compound & symmetry & system & theory & remark & surface energy σ [J m-2] \\
\hline
Cd3MgSe4(100) surface & P-43m, no. 215 & - & DFT-r2SCAN & - & 0.50 \\
ZrY3O6(11-20) surface & R-3, no. 148 & - & r²SCAN+rVV10 & may be polar & 1.23 \\
Ta2Sr3O8(112) surface & I41/a, no. 88 & - & DFT-r2SCAN & perhaps lowered by a distortion & 0.82 \\
Pd3NiFe8(112) surface & P4/mmm, no. 123 & - & DFT-r2SCAN & - & 2.11 \\
Ga2HgGeP4(010) surface & Pmn21, no. 31 & - & DFT-r2SCAN & - & 0.64 \\
RuZrSi2(010) surface & Cmcm, no. 63 & - & DFT-r2SCAN & - & 1.41 \\
YBiTe3 & Fddd & (103) surface & DFT-r2SCAN & - & 0.31 \\
CuRhLiSb(112) surface & P4/nmm, no. 129 & - & DFT-PBEsol & - & 0.92 \\
Be2B3C2N7(130) surface & P1, no. 1 & - & r²SCAN+rVV10 & - & 2.61 \\
SnCu2CaGeTe4(11-20) surface & R3m, no. 160 & - & r²SCAN+rVV10 & - & 0.47 \\
InKSb4(011) surface & Pnma, no. 62 & - & DFT-r2SCAN & - & 0.43 \\
ScBiO4(101) surface & P2/c, no. 13 & - & DFT-r2SCAN & - & 1.06 \\